Simulation summary

crystal	symmetry	functional	formation enthalpy [eV atom⁻¹]	observed
Ra6EuCl2F12	P-6, #174	DFT (r2SCAN)	-3.91	-
LiCaGdS3	C2/m, #12	DFT (r2SCAN)	-2.16	-
PrRu2Al10	Cmcm, #63	DFT (r2SCAN)	-0.56	-
La4YMg5	P4/mmm, #123	DFT (r2SCAN)	-0.12	-
Rb2NaCrCl6	Fm-3m, #225	r2SCAN+U+rVV10	-1.94	-
SrPtAl4	Cmcm, #63	DFT (r2SCAN)	-0.62	-
BaCa14Y	Amm2, #38	DFT (r2SCAN)	0.04	-
YCo2Zn5	Immm	DFT (r2SCAN)	-0.10	-
Y6CoSb2	P-62m, #189	r2SCAN+rVV10	-0.68	-
BeCl2·4H2O	P21/c	r2SCAN+rVV10	-1.30	BeCl2(H2O)4 (phase not stated): formation enthalpy -1.2495 eV/atom (298 K)
NbW2Mo3	Imma	DFT (r2SCAN)	-0.05	-
Rb6MnTe4	P63mc	r2SCAN+rVV10	-1.15	-
Rb3KCu2Sb2	Pm	r2SCAN+rVV10	-0.38	-
Cu3ZnCo4O12	Im-3, #204	r2SCAN+U	-0.94	-
Au3NbTe2Se2	Cmm2, #35	r2SCAN+rVV10	-0.29	-
Co6Ni3Ir	P21/m, #11	DFT (r2SCAN)	-0.01	-
Co2Pd2AsP	P4mm, #99	DFT (r2SCAN)	-0.42	-
BiSn5Se6	C2/m, #12	r2SCAN+rVV10	-0.38	-
Ti5In2Bi	I4/mmm, #139	DFT (r2SCAN)	-0.21	-
C30H32N4O2S2	P-1, #2	r2SCAN+rVV10	-0.08	-
BaRhP	P213, #198	DFT (r2SCAN)	-1.13	-
Ca5Ga2Sn5	C2/m, #12	DFT (r2SCAN)	-0.58	-
Mg6MnO8	Fm-3m	r2SCAN+U	-2.85	-
GaP3O9 (gallium metaphosphate)	Cc, #9	DFT (r2SCAN)	-2.28	-